With PBEsol on r²SCAN geometries, we obtain for tungsten in place of an tantalum atom in amorphous Ni₅₀Ta₅₀ (sample mean, one value per site) (remark: not checked against measurements; a learned potential made the glass; only 2 sites gave a value) a substitution energy relative to bulk W and bulk Ta of 0.26 eV. With HSE06 ΔSCF on r²SCAN+rVV10 geometries, we obtain for a C atom (in C2H5S; bonded to 2 H, C and S) of the adsorbed product of the step OH* + EtSH → SEt* + H2O on α-cristobalite SiO₂(101) surface with 4.9 single silanol groups per nm² (adsorbate coverage of 0.61 per nm²) (remark: not checked against measurements; the product may have lower forms) a core-level C 1s binding-energy shift (relative to C bonded to 2 H, C and S in gaseous EtSH) of -0.26 eV.